ordered ZrS₀.₅TeSe₀.₅ (space group Cm)
functional: LAK
DOS near EF (about ±0.4 eV): 0.117 states/eV per atom

RuGe₂ (space group I4/mcm)
functional: LDA
DOS near EF (about ±0.4 eV): 0.541 states/eV per atom
Γ-point frequency of the computational cell's topmost phonon branch: 294.2 cm-1

Ni10SnGe (space group C2/m)
functional: GGA-PBEsol
DOS near EF (about ±0.4 eV): 1.302 states/eV per atom
spin polarization around the Fermi energy: -16.62 %
Hill shear modulus: 74.71 GPa
Young's modulus E in the Hill approximation: 200.3 GPa
Γ-point frequency of the computational cell's topmost phonon branch: 304.5 cm-1
maximum spin magnetic moment on a single atom: 0.193 μ_B

La2Co4SbAs3 (space group Amm2)
functional: LDA
DOS near EF (about ±0.4 eV): 0.844 states/eV per atom
spin polarization around the Fermi energy: -27.01 %
maximum spin magnetic moment on a single atom: 0.756 μ_B

PtCu (space group P63/mmc)
functional: HSE12
DOS near EF (about ±0.4 eV): 0.272 states/eV per atom

NbSn3Se8 (space group P2/m)
functional: rVV10
DOS near EF (about ±0.4 eV): 0.335 states/eV per atom
Hill shear modulus: 17.12 GPa
Young's modulus E in the Hill approximation: 44.24 GPa
Poisson's ratio (Hill): 0.292

ordered SrAuP₀.₅Sb₀.₅ (space group Amm2)
functional: HSE12s
DOS near EF (about ±0.4 eV): 0.119 states/eV per atom

Li₂ScMnSe₄ (space group P2/m)
functional: r²SCAN
DOS near EF (about ±0.4 eV): 0.227 states/eV per atom
spin polarization around the Fermi energy: 92.96 %
maximum spin magnetic moment on a single atom: 4.093 μ_B